DFT results

Formula, Symmetry, Case, Method, Remark, Result, expt.
hexagonal Y166, "P6/mmm, hexagonal", -, "r2SCAN+DMFT at 600 K with a fixed double counting, paramagnetic", -, DMFT bandgap E_g in the PM phase 0.0 eV; highest DMFT-calculated instantaneous local moment along the quantization axis 3.33 μB; largest long-lived local moment along one axis in paramagnetic DMFT 3.04 μB, -
monoclinic Rb2K(CO3)F, "C2, monoclinic", -, r2SCAN, -, density 3.36 g/cm^3; E_hull (compound itself excluded from the hull) 10 meV atom⁻¹; cohesive energy per atom 4.56 eV atom⁻¹, -
chalcopyrite CaGeN2, -, -, derived from r2SCAN and from AFQMC on cohesion (with the RPA's size correction), -, AFQMC cohesive energy per unit volume 0.355 eV/Å³, -
monoclinic ordered SnSe0.5S0.5, "P2_1/m, monoclinic", -, r2SCAN+rVV10, -, modulus of rigidity 21 GPa; modulus of elasticity 51 GPa, -
orthorhombic TlGeS2, "Pnma, orthorhombic", -, r2SCAN+rVV10, -, net spin moment 0.00 μ_B/atom, -
Fe13Ir3, Pm-3m, -, r2SCAN, -, net spin moment 2.43 μ_B/atom, -
monoclinic silicon diselenide, "P2_1/c, monoclinic", -, HSE06, -, calculated direct band gap 3.25 eV; calculated band gap with SOC 3.24 eV, SiSe2 (phase not stated): band gap 2.4 eV
AgHg2AlS4, I-42m, -, r2SCAN, -, net spin moment 0.00 μ_B/atom, -
tetragonal europium iridium silicide (EuIr2Si2), "I4/mmm, tetragonal", (001) surface, r2SCAN, -, γ_surf 1.41 J/m^2, -
Ag2ZnSnSe2S2, C2, (011) surface, r2SCAN+rVV10, perhaps lowered by a distortion, γ_surf 0.53 J/m^2, -
BaSi2B2O8, Pnma, -, "diffusion Monte Carlo on cohesion (with LDA's fixed nodes, against r2SCAN)", -, cohesive energy correction ΔE_coh from diffusion quantum Monte Carlo 0.02 eV atom⁻¹, -
trigonal yttrium copper phosphide (YCu2P2), "P-3m1, trigonal", -, r2SCAN, -, E_f -0.84 eV atom⁻¹, -
tetragonal magnesium thiogallate, "I-4, tetragonal", -, HSE06, -, calculated direct band gap 3.97 eV, -
Zn4MnSe5, Cm, -, r2SCAN, -, E_f -0.86 eV atom⁻¹, -
As2Se3, R-3m, -, vdW-DF-cx, -, net spin moment 0.00 μ_B/atom, -
delafossite copper aluminum oxide, "R-3m, rhombohedral", (01-12) surface, r2SCAN, -, ionization energy 4.76 eV, -
orthorhombic barium bromate, "Fdd2, orthorhombic", -, HSE06, -, calculated direct band gap 6.28 eV, -
tetragonal hafnium vanadium hydride (HfV2H4), "I4_1/a, tetragonal", -, the RPA on formation and cohesion (on r2SCAN's orbitals), -, compound formation energy from RPA total energies -0.27 eV atom⁻¹, -
orthorhombic manganese vanadium oxide (Mn2V3O8), "Pca2_1, orthorhombic", -, r2SCAN+U, -, density 4.50 g/cm^3; E_hull (compound itself excluded from the hull) 38 meV atom⁻¹, -
Al2AsP, P-4m2, (112) surface, r2SCAN+rVV10, -, γ_surf 1.06 J/m^2, -
tetragonal Al2TeS2, "I4_1md, tetragonal", -, r2SCAN, -, average volume per atom 25.8 A^3/atom, -
triclinic Na2Cu5Si4O14, "P-1, triclinic", -, r2SCAN+U+rVV10, -, bulk modulus B 82 GPa, -
Co2InGe, Fm-3m, (331) surface, r2SCAN, -, γ_surf 0.83 J/m^2, -
monoclinic magnesium niobium oxide (Mg2Nb2O7), "P2_1/c, monoclinic", -, r2SCAN, -, density 4.62 g/cm^3; E_hull (compound itself excluded from the hull) 44 meV atom⁻¹; cohesive energy per atom 6.24 eV atom⁻¹, -
MgHgSi2As4, I-4, -, HSE06, -, calculated band gap 1.49 eV, -
tetragonal PdCrSbO6, "P4_2nm, tetragonal", -, r2SCAN+U, -, E_f -1.51 eV atom⁻¹, -
orthorhombic calcium hafnium oxide (Ca2HfO4), "Pbam, orthorhombic", (130) surface, r2SCAN, -, γ_surf 1.31 J/m^2, -
hexagonal scandium germanide (Sc5Ge3), "P6_3/mcm, hexagonal", -, r2SCAN, -, modulus of rigidity 73 GPa; modulus of elasticity 172 GPa, -
half-Heusler ZrPdSn, -, -, the relaxation of a second structure type (r2SCAN), -, DFT bandgap change ΔE_g on going to the PbFCl-type phase -0.56 eV; volume change on transformation to the PbFCl-type structure -5.8 %, -
triclinic potassium manganese oxide (K2Mn3O7), "P-1, triclinic", -, r2SCAN, -, net spin moment 0.00 μ_B/atom, -
orthorhombic lithium perchlorate, "Pnma, orthorhombic", -, HSE06, -, calculated direct band gap 8.39 eV, -
orthorhombic iron cobalt boride (FeCo2B), "Pnma, orthorhombic", -, r2SCAN, -, largest atom-resolved magnetic moment 2.79 μB; μ_0M 1.70 T; unsigned degree of spin polarisation at E_F 55 %; FM stabilisation energy against the most favourable competing order 164.8 meV per magnetic atom, -